Task: estimate the HISS result for an O vacancy with added 2 H near the interface of SiO2 on the polar faces of 4H-SiC (0.9 Å into a-SiO2 from interface 1 (a-SiO2 on Si-face (0001) 4H-SiC)) (remark: one site in one model; the passivant doesn't stay bonded at the defect; the same calculation in HSE06 missed its lab check).
Answer: E_t − E_v (+2/0), 4H-SiC 1.34 eV